With HSE06, we obtain for the (110) surface of Pb4SnSSe4 in C2/m (8.1 Å film) a surface energy of 0.3 J/m². Calculations on the (110) surface of HfTi3Cu2 in P4mm (6.3 Å film) with vdW-DF3-opt1 (remark: doubtful: it includes the strain energy of another functional's geometry) yield a surface energy of 2.2 J/m². With r²SCAN+SOC, we obtain for the (110) AgAl₃ surface in No. 129 (t_film = 10.2 Å) (remark: doubtful: it includes the strain energy of another functional's geometry) a surface energy of 1.1 J/m². With SCAN+rVV10, we obtain for the (110) surface of InAlAsSb in Pmn21 (15.0 Å film) (remark: doubtful: it includes the strain energy of another functional's geometry) a surface energy of 0.6 J/m². With MS-B86bl, we obtain for the (100) Ca₄FeO₅ surface in No. 87 (t_film = 14.7 Å) (remark: doubtful: it includes the strain energy of another functional's geometry) a surface energy of 0.5 J/m². Calculations on the (100) CaAg₂SnS₄ surface in No. 121 (t_film = 6.1 Å) with MACE-MPA-0+D3(BJ) (machine-learned potential) yield a surface energy of 0.7 J/m². Calculations on the (110) surface of Zr2Pt2GaBi in I-42d (6.7 Å film) with r2SCAN yield a surface energy of 1.7 J/m². With vdW-DF, we obtain for the (100) YCuSTe surface in No. 14 (t_film = 12.4 Å) (remark: doubtful: it includes the strain energy of another functional's geometry) a surface energy of 0.7 J/m². Calculations on the (100) surface of Ti4Mo in I4/m (7.2 Å film) with r²SCAN+rVV10 yield a surface energy of 2.6 J/m². With PBEsol, we obtain for the (010) Mn₂HfWO₈ surface in No. 65 (t_film = 10.5 Å) (remark: not the ground state) a surface energy of 0.3 J/m². With r2SCAN, we obtain for the (10-10) surface of LaRuIn in P-62m (12.9 Å film) a surface energy of 1.0 J/m². With PBEsol, we obtain for the (100) RhAgTe₄ surface in No. 10 (t_film = 10.2 Å) a surface energy of 0.3 J/m².